{"compound": "RbNiCl3", "space_group": "P63/mmc", "system": "neutral Rb vacancy, 30-atom cell", "method": "rev-vdW-DF2+U", "net μ_spin per cell [Bohr magnetons]": 11, "largest atomic spin magnetic moment [Bohr magnetons]": 1.662}
{"compound": "zinc-blende GaP", "space_group": "F-43m", "system": "neutral P vacancy, 32-atom cell", "method": "PBE+D3(BJ)", "remark": "doubtful", "net μ_spin per cell [Bohr magnetons]": 0.313, "largest atomic spin magnetic moment [Bohr magnetons]": 0.038}
{"compound": "VOF", "space_group": "No. 166", "system": "Pb replacing vanadium (Pb_V), 1/8 substitution", "method": "PBEsol+U", "net μ_spin per cell [Bohr magnetons]": 13, "largest atomic spin magnetic moment [Bohr magnetons]": 1.931}
{"compound": "CsNbWO6 (cesium niobium tungsten oxide)", "space_group": "No. 74", "system": "neutral W vacancy (V_W), cell size N_atoms = 36", "method": "GGA-PBEsol", "net μ_spin per cell [Bohr magnetons]": 6, "largest atomic spin magnetic moment [Bohr magnetons]": 0.623}
{"compound": "Li3BiS3", "space_group": "R3c", "system": "Pb substituting for Bi, 25% Pb", "method": "LDA", "net μ_spin per cell [Bohr magnetons]": 0.926, "largest atomic spin magnetic moment [Bohr magnetons]": 0.174}
{"compound": "MoVS3Se", "space_group": "No. 156", "system": "Sb replacing Se (Sb_Se), 1/4 substitution", "method": "vdW-DF2", "remark": "doubtful", "net μ_spin per cell [Bohr magnetons]": 2.753}
{"compound": "Na3BiO4 (sodium bismuth oxide)", "space_group": "No. 13", "system": "neutral Bi vacancy (V_Bi), cell size N_atoms = 32", "method": "LDA", "net μ_spin per cell [Bohr magnetons]": 5, "largest atomic spin magnetic moment [Bohr magnetons]": 0.603}
{"compound": "ordered AlP0.2As0.8", "space_group": "No. 160", "system": "neutral P vacancy (V_P), cell size N_atoms = 40", "method": "HSE", "remark": "doubtful", "net μ_spin per cell [Bohr magnetons]": 0.500, "largest atomic spin magnetic moment [Bohr magnetons]": 0.036}
{"compound": "Nb-Co-Sn-Pb compound Nb4Co4Sn3Pb", "space_group": "No. 215", "system": "neutral Co vacancy (V_Co), cell size N_atoms = 24", "method": "GGA-PBEsol", "remark": "doubtful", "net μ_spin per cell [Bohr magnetons]": 0.348, "largest atomic spin magnetic moment [Bohr magnetons]": 0.054}
{"compound": "ordered Mo0.5W0.5O3", "space_group": "No. 99", "system": "vanadium replacing W, 1/4 substitution", "method": "r²SCAN", "remark": "doubtful", "net μ_spin per cell [Bohr magnetons]": 0.111, "largest atomic spin magnetic moment [Bohr magnetons]": 0.013}
{"compound": "GaAl2N3 (gallium aluminum nitride)", "space_group": "No. 156", "system": "S replacing N (S_N) (site 5 of 6), 1/24 substitution", "method": "WC", "remark": "doubtful", "net μ_spin per cell [Bohr magnetons]": 0.000, "largest atomic spin magnetic moment [Bohr magnetons]": 0.000}
{"compound": "rock salt ZnO", "system": "H replacing O (H_O), 25% H doping", "method": "GGA-PBE", "remark": "doubtful", "net μ_spin per cell [Bohr magnetons]": 0.157, "largest atomic spin magnetic moment [Bohr magnetons]": 0.015}
{"compound": "YSc2N3 (yttrium scandium nitride)", "space_group": "No. 164", "system": "C replacing N (C_N) (site 3 of 3), 16.7% C doping", "method": "PW91", "remark": "doubtful", "net μ_spin per cell [Bohr magnetons]": 0.005, "largest atomic spin magnetic moment [Bohr magnetons]": 0.002}
{"compound": "β-Li3PO4", "system": "Sn replacing P (Sn_P), 1/4 substitution", "method": "revPBE", "net μ_spin per cell [Bohr magnetons]": 1, "largest atomic spin magnetic moment [Bohr magnetons]": 0.093}
{"compound": "InGaP2", "space_group": "P3m1", "system": "Fe substituting for Ga (site 1 of 3), 1 in 9", "method": "GGA-PBE", "remark": "doubtful: the moment doesn't fit the electron count, so bands are partly filled on this k-mesh", "net μ_spin per cell [Bohr magnetons]": 4.282, "largest atomic spin magnetic moment [Bohr magnetons]": 3.207}
{"compound": "LiC", "space_group": "Immm", "system": "neutral Li vacancy, 32-atom cell", "method": "r²SCAN", "net μ_spin per cell [Bohr magnetons]": 1, "largest atomic spin magnetic moment [Bohr magnetons]": 0.091}